bare Ru(0001) surface, surface Ru atom (bonded to H and 9 Ru; level with the adsorbate-free surface's top heavy atom; one of 3 alike) beside adsorbed atomic H, coverage 0.99 × 10¹⁴ cm⁻² by PBEsol ΔSCF on r²SCAN+rVV10 geometries -> Ru 3d5/2 binding energy (referenced to the Fermi level, calibrated to one measured line) 279.69 eV, Ru 3d5/2 relative binding energy (substrate line set to zero) -0.30 eV